First-principles data

zinc-blende ZnS [F-43m], Ti on Zn's site, charge +2, atom: S with 1 Ti at 2.29 Å and 3 Zn at 2.46 Å, 2.3 Å from the defect by PBEsol ΔSCF on r2SCAN geometries (remark: such values missed their lab check, which had only other elements) → S 2p core-level binding energy shift from the defect-free crystal 0.99 eV
vacancy-compensated Tm-doped ZrO$_2$ in the antipolar Pbca structure, 18.8% Tm on cation sites, 4.69% V_O on O sites, no applied stress, one SQS realization with cell contents Zr$_{26}$Tm$_6$O$_{61}$ by DFT (LDA) (remark: not checked against measurements; a more distorted form of the stress-free antipolar phase is lower; 4f levels left out) → calculated band gap (counting any defect levels) 3.62 eV
zinc-blende AlAs [#216], germanium atom occupying an arsenic lattice site (Ge$_{\mathrm{As}}$), charge state +1, 2 unpaired electrons, free-carrier scattering neglected by PBEsol (partly with r2SCAN force constants) + T-matrix and Boltzmann transport (remark: the same calculation in r2SCAN missed its lab check on dopants that give free carriers; the defect's scattering is probably a little low; leaves out scattering by the defect's spin or reorientation; rough, as its electronic state depends on the k-points; sensitive to a small gap between the defect's levels) → phonon thermal conductivity at 300 K and a defect density of 1 × 10¹⁷ cm⁻³ 70.4 W/(m K), phonon thermal conductivity at 300 K and a defect density of 1 × 10¹⁸ cm⁻³ 69.2 W/(m K), 300 K lattice thermal conductivity at a defect density of 1E19 cm-3 60.2 W/(m K), 300 K lattice thermal conductivity at a defect density of 1E20 cm-3 32.8 W/(m K), κ$_{lat}$(300 K) at a defect concentration of 1×10²¹ cm⁻³ 11.6 W/(m K)
amorphous TiB$_2$ with one added Hf atom, atom relaxed after insertion at the largest voids, unweighted mean over sites by DFT-r2SCAN (remark: a learned potential made the glass) → electrons lost by Hf at the lowest-barrier hop's transition state (Bader analysis) 1.42 e, V$_B$(Hf) at the TS of the lowest-E$_a$ hop 13.6 Å^3, μ(Hf) at the saddle point, lowest-barrier hop 0 μB, NN distance of Hf (saddle point, lowest-barrier hop) 2.24 angstrom
reaction Zr(C2H5)CpCl2* → Zr(C2H4)CpCl2* + H* on Al-terminated D023-ZrAl3(110) by RPBE//rev-vdW-DF2 (remark: this method puts whole depositions too far uphill; a bond is so stretched that an adsorbate may be little more than its pieces) → ΔE of reaction with adsorbates at infinite separation 0.09 eV
amorphous HfO$_2$ surface at a coverage of 6.7 F atoms per nm², surface Hf atom (bonded to 6 O, and to O of the adsorbate; 3.9 Å below the adsorbate-free surface's top heavy atom) beside intact adsorbed HCOOH, at a coverage of 0.84/nm² by r2SCAN ΔSCF on r2SCAN+rVV10 geometries (remark: its lab check passed, but had no case like this; one small patch, and a learned potential made the glass; the surface is metastable, as it has a lower form; its calibration, in a metal, may not carry over; at best metastable, as a reacted form is lower; a bond of the surface opens; less sure for a transition metal in a compound) → E$_B$(Hf 4f7/2) (adsorbate-free surface E$_{vac}$ = 0, calibrated to one experimental line) 22.45 eV
La,Nb-codoped polar orthorhombic ZrO$_2$ (Pca2₁) with 6.25% La and 6.25% Nb on the cation sites, (001) thin film, in-plane biaxial strain +2%, one Zr$_{28}$La$_2$Nb$_2$O$_{64}$ quasirandom supercell, homogeneous ferroelectric switching along the polar/spacer layer-exchange path by DFT-PBEsol (remark: not checked against measurements) → ferroelectric switching barrier 10.7 meV per formula unit, energy of the switched state relative to the initial state, with the dopant sites unchanged -3.1 meV per formula unit, spontaneous polarisation along c, taken as half the switched charge 43.0 μC cm⁻²
hydroxylated α-cristobalite SiO$_2$(101) (single silanols, 4.9 OH/nm²), band of the S-H stretch of SH bonded to Hf (one mode per cell) at the reacting site after the step O-HfBr3* + H2S → O-HfBr2(SH)* + HBr (earlier: HfBr4 binds at O-H and loses Br as HBr), 1.6 nm² supercell by DFT-PBEsol (remark: the product may have lower forms) → mean bond length ⟨r⟩ of the stretching bonds 1.359 angstrom
extra K atom at an interstitial site near the SiO$_2$/Si$_3$N$_4$ interface, 2.6 Å into the amorphous SiO2 from interface 2, bonded to 7 O at charge +1 by DFT-HSE06 (remark: one site in one model) → total spin moment in charge state +1 0.00 μB, distance from the K atom to its nearest bonded neighbor, O, in the +1 charge state 2.635 angstrom, net atomic charge on the K atom from IAO population analysis, charge state +1 0.88 e
transition structure for formation of TaClI$_4$ and TiCl$_3$I via gas-phase ligand exchange of TaI$_5$ with TiCl$_4$, singlet PES, step 1/2 by ωB97X-D3(BJ) → r_Ti–I (bond formed during the reaction) 4.49 angstrom, Ti-I Mayer bond order (bond formed by the reaction) 0.00
dissociative electron attachment to gas-phase SiCl$_2$(py) yielding SiCl$_2$⁻ and pyridine, py: pyridine by CCSD(T)//ωB97X-D3(BJ) (remark: not checked against measurements) → thermodynamic threshold energy at 0 K -0.12 eV
reaction SiH3N(CH3)2* → N(CH3)2* + SiH3* on Si-terminated MnP-type RhSi(011) (axes b < a < c) precovered with 3.8 CH2CHCH2 per nm², 1.58 nm² surface supercell by harmonic transition-state theory on RPBE//rev-vdW-DF2 (remark: the layer has a lower arrangement that the search missed; the layer rearranges into a higher form than its reference, and a lower one may exist; any barrier to entering the layer is left out; only an estimate, as no saddle converged; may be too fast, as any rise to the separated fragments isn't counted) → log10 of the reactive sticking probability at 300 °C, assuming no blocking by the layer -12.7
Cu [#225], Co_Cu–Ti_Cu defect pair, 108-site cell, d$_{pair}$ = 4.39 Å, site-to-site distance 4.37 Å, 2 host neighbors in common by DFT-r2SCAN → nearest Ti–Cu separation 2.57 angstrom, displacement of Ti from the ideal lattice site 0.00 angstrom
Ta_3 on Si(100)-(2×1) fully terminated by H at one H per dimer atom, most stable structure found, including reactions with the surface by r2SCAN+rVV10 (remark: this method missed its lab check; an atom lies within the surface; includes the cost of raising sunken adatoms to the surface; it reacts with the surface, and a lower structure may well be missing) → average adatom–adatom binding energy per atom of the cluster, isolated-adatom reference (positive = attractive) 1.29 eV
bare Ir(111) surface, ordered monolayer of the alkyne C6H10 (R-C≡CH → RCC* + ½ H2, R = butyl), Γ = 4.49 molecules nm⁻², 2/cell by rev-vdW-DF2 (remark: this kind of calculation missed its lab check) → monolayer thickness (top atom of the uncoated surface to top atom of the molecules, excluding H) 6.1 angstrom
a-In$_2$O$_3$, one H2 molecule, lowest-energy interstitial site of one cell, centre 2.14 Å from the nearest pristine host atom, shortest contact with the host H···O 1.98 Å, static configuration by r2SCAN+rVV10 (remark: a learned potential made the glass; for the intact gas, which may also react with the glass) → harmonic vibrational frequency of the guest's highest mode with the glass atoms frozen 4170 1/cm, rigid-host harmonic frequency ω of guest mode 2 (in descending order of frequency) 730 1/cm, harmonic wavenumber ν̃ of the 3rd highest guest mode in a rigid glass matrix 710 1/cm, 4th highest guest harmonic frequency in the frozen-host approximation 630 1/cm, 5th highest guest harmonic frequency in the frozen-host approximation 470 1/cm, 6th highest guest harmonic frequency in the frozen-host approximation 330 1/cm
zircon-type ZrSiO$_4$, cobalt in an interstitial position (Co$_{\mathrm{i}}$) by DD-RSH-CAM (remark: a lower state may be missing; this method missed its lab check on levels) → no-phonon line energy for hole trapping by the defect in charge state +1 5.23 eV, reorganisation energy λ for hole capture by a centre of charge +1 1.15 eV, mean phonon energy of the q → q + 1 hole-capture transition with q = +1 74 meV, lower-bound estimate of the Huang–Rhys parameter S for hole trapping in charge state +1 15.5, classical nonradiative hole-trapping barrier (defect charge +1 before capture) 3.62 eV, PL band maximum ħω_max for radiative capture of a VBM hole in charge state +1 4.08 eV
EtSH adsorbed on fluorinated MgO(111), with 13.1 bridging F per nm², coverage 1.09 × 10¹⁴ cm⁻², molecular state by r2SCAN+rVV10 → minimum nonbonded H(ads)···Mg(surf) distance 3.42 angstrom
amorphous oxide with a metal composition of In:Ga:Zn = 3:2:1, O atom (bonded to 2 In and 2 Ga; 3.92 Å from the defect) at an O vacancy holding one H (charge +1; as H on metal; the missing O was bonded to 2 In and 2 Ga; nearest metals Ga at 1.8 Å, Ga at 2.1 Å, In at 2.5 Å, In at 2.6 Å and In at 3.6 Å) by LAK on r2SCAN geometries (remark: such values missed their lab check; a learned potential made the glass) → ¹⁷O NMR quadrupolar coupling parameter C_Q -2.88 MHz
gaseous Zr(tBu)(OMe)3, name: (tert-butyl)trimethoxozirconium by binary-encounter-Bethe (BEB) theory on G0W0 levels//ωB97X-D3(BJ) (remark: not checked against measurements) → maximum total electron ionization cross section σ$_{max}$ 32.4 Å², electron energy at which the ionization cross section peaks 76 eV
TiAlN$_2$ (titanium aluminum nitride) [#141], V_N–He complex, He next to 2 Ti, 1 Al and 3 N, vacancy formation included, He from He gas, removed N referenced to the pure element by DFT-r2SCAN (remark: not checked against measurements) → solution energy without ZPE correction 7.92 eV, zero-point-corrected energy of solution ΔE$_{sol}$ 8.04 eV
a-WO$_3$, one N2 molecule by transition-state theory on r2SCAN+rVV10 (remark: not checked against measurements; a learned potential made the glass; its cells are open ones, with large voids; uncertain by an order of magnitude or more; a real film may be far more permeable; in some cells the gas only turns or shifts at the saddle, or a lower path may be missing, or the top is approximate, as no saddle converged, or what the saddle joins is unconfirmed, or the barrier is only a lower bound for its path) → median log10 gas permeability over 3 cells (mol·m⁻¹·s⁻¹·Pa⁻¹, dilute limit, 25 °C) -10.9, median log10 gas permeability over 3 cells (mol·m⁻¹·s⁻¹·Pa⁻¹, dilute limit, 200 °C) -11.6, median log10 gas permeability over 3 cells (mol·m⁻¹·s⁻¹·Pa⁻¹, dilute limit, 400 °C) -11.8
surface reaction Rh(cyclo[CCHCHCHCH])(C$_2$H$_4$)$_2$_ads → Rh(C$_2$H$_4$)$_2$_ads + cyclo[CCHCHCHCH]_ads on Rh(100) by harmonic transition-state theory on optB88-vdW//rev-vdW-DF2 (remark: the same calculation in rev-vdW-DF2 missed its lab check on barriers; an adsorbate's ring lies on the surface, and has nearly left its metal; the saddle has no imaginary mode on a rigid slab) → log10 of the rate constant of the forward reaction in s⁻¹ at 200 °C 7.3, log10 of the rate constant of the forward reaction in s⁻¹ at 300 °C 8.3, log10 of the rate constant of the forward reaction in s⁻¹ at 400 °C 9.0
amorphous gallium zinc oxide with an atomic Ga:Zn ratio of 5:1, Ga atom (neighbours O at 1.83, 1.84, 1.84 and 1.87 Å; nearest metal Ga at 2.86 Å; 2.46 Å from the defect) at an O vacancy (charge +2; the missing O was bonded to 3 Ga; nearest metals Ga at 2.2 Å, Ga at 2.4 Å, Ga at 2.5 Å, Ga at 2.5 Å and Ga at 2.8 Å) by r2SCAN ΔSCF (remark: not checked against measurements; a learned potential made the glass; includes a lasting rearrangement of the glass; without the cell's charged background, about 0.2 eV higher per unit of positive charge) → gallium 2p core-level binding energy minus its mean value in the film without defects 0.61 eV